[binary-encounter-Bethe (BEB) theory on G0W0 levels//ωB97X-D3(BJ)] gaseous VCl3(OSiMe3), name: trichloro(trimethylsiloxo)vanadium (remark: not checked against measurements): total electron-impact ionization cross section at 10 eV = 0.0246 Å², total electron-impact ionization cross section at 12 eV = 0.388 Å², total electron-impact ionization cross section at 15 eV = 3.32 Å², total electron-impact ionization cross section at 20 eV = 9.95 Å², total electron-impact ionization cross section at 30 eV = 18.9 Å², total electron-impact ionization cross section at 50 eV = 26.1 Å²
[binary-encounter-Bethe (BEB) theory on G0W0 levels//ωB97X-D3(BJ)] gaseous SiBr(NMe2), name: bromo(dimethylamido)silicon (remark: not checked against measurements): total electron-impact ionization cross section at 10 eV = 0.252 Å², total electron-impact ionization cross section at 12 eV = 1.34 Å², total electron-impact ionization cross section at 15 eV = 3.45 Å², total electron-impact ionization cross section at 20 eV = 7.24 Å², total electron-impact ionization cross section at 30 eV = 12.3 Å², total electron-impact ionization cross section at 50 eV = 15.8 Å²
[binary-encounter-Bethe (BEB) theory on G0W0 levels//ωB97X-D3(BJ)] gaseous GeH3(NEt2), name: (diethylamino)germane (remark: not checked against measurements): total electron-impact ionization cross section at 10 eV = 0.275 Å², total electron-impact ionization cross section at 12 eV = 0.652 Å², total electron-impact ionization cross section at 15 eV = 2.70 Å², total electron-impact ionization cross section at 20 eV = 7.08 Å², total electron-impact ionization cross section at 30 eV = 13.4 Å², total electron-impact ionization cross section at 50 eV = 18.2 Å²